Computed values

We ran BEEF-vdW on Ag1 Au5 (P2/m, No. 10) and found that its volume per atom is 19 Å³/atom.

We ran DFT-r2SCAN on C2 In1 Sn1 Ti4 (P-6m2, No. 187) (in the Ti4InAlC2 lattice) and found that its phonon resistivity ρ_ph perpendicular to c at T = 300 K is 13.09 uOhm cm, its ρ_ph(300 K) along c is 39.62 uOhm cm, its electron-phonon coupling constant λ is 0.210 and its electronic mean free path at T = 300 K is 10.86 nm.

We ran PET-OMat-S (machine-learned potential) on Al3 Cu1 (P2/c, No. 13) and found that its enthalpy of formation is -0.1 eV per atom.

We ran rVV10 on ordered PtSe1.2Te0.8 (P3m1, No. 156) (pressure: 1 GPa) and found that its DOS within ~0.4 eV of E_F is 0.362 states/eV per atom.